Calculated properties

When one H2 molecule on free-standing monolayer 1H-MoS2 with one S vacancy in the upper face is calculated with rev-vdW-DF2 on r2SCAN+rVV10 geometries (remark: r2SCAN+rVV10 missed its lab check on the few such cases measured; the molecule can also react with the sheet), the adsorption energy (in its physisorption well on the upper side, negative if bound) is -0.070 eV.
When an O atom (neighbours In at 2.29 Å (which has 6 O), Zn at 2.29 Å (4 O), In at 2.29 Å (5 O), In at 2.32 Å (5 O), In at 2.34 Å (6 O); 2.82 Å from the defect) at an O vacancy (charge +1; the missing O was bonded to 2 In and 1 Ga; nearest metals In at 2.0 Å, Ga at 2.0 Å, In at 2.1 Å, Ga at 3.3 Å and Zn at 3.5 Å) in amorphous InGaZnO4 (cooled at 3 K/ps) is calculated with HSE06 on r2SCAN geometries (remark: not checked against measurements; a learned potential made the glass; it may ionize in a larger cell; this form is never the stable one in HSE06), the ¹⁷O Fermi contact term is -103 MHz, the ¹⁷O hyperfine tensor eigenvalue closest to zero is -86.0 MHz, the intermediate-magnitude ¹⁷O A-tensor principal component is -87.0 MHz and the principal ¹⁷O hyperfine coupling constant of largest magnitude is -136 MHz.
We ran rev-vdW-DF2 on the Co(PF3)4 adsorbate on the Co/Si-terminated CoSi(100) facet (remark: some starts fell apart, so it may be short-lived) and found that its nearest surface Co distance from adsorbate F is 2.19 Å, its maximum Co–P bond distance in the adsorbate is 2.06 Å and its maximum F–P bond distance in the adsorbate is 1.66 Å.
When interstitial Ti in Ni2Al3 [P-3m1] is calculated with RPBE + defect scattering theory (remark: not checked against measurements), the orientationally averaged specific residual resistivity (dilute limit) is 22.8 μΩ cm per at.%.